First-principles data

At the HISS+SOC level, AgHg2InS4 in I-42m shows a calculated widest gap near the Fermi level of 1.292 eV and a calculated gap between filled and empty levels of 1.292 eV.
At the DFT-HSE06 level, antimony-site silicon (Si_Sb) (site 7 of 8) in ordered In0.75Al0.25Sb in Cm (site fraction 1/16) (remark: doubtful: the k-mesh, or the interpolation on it, may be too coarse) shows a calculated widest gap near the Fermi level of 0.724 eV.
According to DFT-HSE06, a neutral sodium-on-potassium antisite defect (Na_K) (6-fold site) in ordered K1.5Na0.5PO3F in P-3m1 (42 atoms per supercell) has a calculated widest gap near the Fermi level of 6.449 eV and a calculated gap between filled and empty levels of 6.449 eV.
According to mBEEF, a neutral aluminum-on-phosphorus antisite defect (Al_P) in ordered In0.5Al0.5P0.25As0.75 in Amm2 (32 atoms per supercell) has a calculated widest gap near the Fermi level of 0.554 eV and a calculated gap between filled and empty levels of 0.000 eV.